Simulation summary

* (100)-oriented Si₀.₅Ge₀.₅ (2×1 surface reconstruction, termination of 1 H/dimer atom), recoil ejection of H from the surface, T = 0 K, cell area A = 1.22 nm², E_recoil = 3.707 eV, outward and ⊥ surface, H bound to 1 surface Si, height −0.08 Å relative to the topmost atom, single trajectory: r2SCAN molecular dynamics peak pull-back force F_max(H) 2.88 eV/Å, upward displacement of the H atom at maximum force 0.53 Å, angle between the flight direction and the surface normal as the H comes clear 26 deg, lateral translational energy of H upon detachment from the surface 0.04 eV, lattice kinetic energy as the departing H atom clears the slab 0.04 eV, maximum slab-atom displacement d_max as the H clears the surface 0.08 Å